Simulation summary

Q: What does r²SCAN give for SnCe (space group #221)?
A: The formation energy per atom is -0.63 eV per atom.